Calculated properties

At the PBEsol level, a neutral vacancy on the Ir sublattice (VIr) (site 1 of 2) in Mo$_{12}$Ir$_2$PtAl (#25) (32-atom cell, from the pure elements) shows a formation energy of 3.3 eV.

At the LDA level, a (001)-oriented Sc$_2$SbSe surface (#62) (20.2 Å film) (remark: doubtful: it includes the strain energy of another functional's geometry) shows a surface energy per unit area of 1.4 J/m2.

According to vdW-DF-C09, YScIr (#62) (remark: doubtful: it includes the strain energy of another functional's geometry) has an E$_f$ of -0.8 eV per atom.

According to SG4, substitutional P on the Te site (PTe) in Sc$_6$OsTe$_2$ (#189) (1 in 6) has a density of states within about 0.4 eV of the Fermi energy of 0.903 states/eV per atom.

According to OFR2, chalcopyrite AgGaS$_2$ has a calculated widest DOS gap near the Fermi level E$_F$ of 1.158 eV and a calculated energy separation between the highest filled and lowest empty states of 1.158 eV. When it is measured, the band gap is 2.62 eV (298 K).

At the r2SCAN level, a neutral Fe antisite on the Cr site (FeCr) in Fe$_2$CrCSn (#123) (30-atom cell) shows a density of states within about 0.4 eV of the Fermi energy of 0.652 states/eV per atom, a spin polarisation in the vicinity of the Fermi level of -23.99 %, a total magnetic moment per cell of 39.03 Bohr magnetons and a largest atomic spin magnetic moment of 2.355 Bohr magnetons.

According to PBEsol, VPd6Cu5 (Cmmm) has a density of states within about 0.4 eV of the Fermi energy of 0.648 states/eV per atom, a G$_H$ of 64.33 GPa, an isotropic Young's modulus in the Voigt–Reuss–Hill (VRH) scheme of 173.6 GPa, a ν (Hill average) of 0.349, a polycrystalline longitudinal elastic wave velocity v$_l$ of 5.112 km/s and a polycrystalline shear wave velocity of 2.459 km/s.

At the r2SCAN level, CoTeBr (#12) shows a calculated bandgap of 0.8 eV.

At the r²SCAN+SOC level, substitutional Nb on the W site (NbW) (next to 9 Al and 3 Cu) in W$_2$AgCuAl$_8$ (#149) (1 in 6) shows an energy of substitution of -0.6 eV.

According to PET-OMAD-S (machine-learned potential), substitutional Lu on the Sc site (LuSc) in LaScP (#139) (1 in 10) has an energy of substitution of 0.3 eV.

According to r2SCAN, a (010)-oriented MgCd$_2$SSe$_2$ surface (#71) (11.0 Å film) has a calculated minimum direct band gap of 1.382 eV.

At the HSE03 level, substitutional In on the Sb site (InSb) in Y$_5$Sb$_3$ (#193) (1 in 12) shows a density of states within about 0.4 eV of the Fermi energy of 0.668 states/eV per atom.

According to r2SCAN, a (010)-oriented In$_2$Ga$_3$AsSb$_4$ surface (#44) (6.6 Å film) (remark: doubtful: the gap is so narrow that the bands may be crossed or inverted) has a calculated minimum direct band gap of 0.175 eV.

At the PBEsol level, SnAg<sub>2</sub>BeTeS<sub>3</sub> (P1) shows an E$_f$ of -0.4 eV per atom.

At the DD-RSH-CAM level, In$_3$AlSe$_6$ (#8) shows a calculated widest DOS gap near the Fermi level E$_F$ of 1.281 eV and a calculated energy separation between the highest filled and lowest empty states of 1.281 eV.

At the PBEsol level, a (001)-oriented Nb$_2$B$_3$ surface (#63) (4.7 Å film) (remark: doubtful) shows a density of states within about 0.2 eV of the Fermi energy of 0.418 states/eV per atom.